DFT results

Compound  Symmetry  System  Functional  Remark  Relaxation energy (charge 0, from the geometry of charge +1) [eV]
quartz (SiO$_2$)  #154  H-F pair ($\mathrm{H_{i}}$–$\mathrm{F_{O}}$), spin magnetic moments of 1 and 0 μB in charge states +1 and 0, respectively  r²SCAN  one charge is never the lowest (negative U); such values missed their lab check  3.79